First-principles data

[r2SCAN] Zr3Ir2PdAl3, (10-10)-oriented film, film thickness ~12 Å, plane indexed on the ordered lattice, Hf replacing the outermost Zr atoms: calculated bandgap energy = 0.0 eV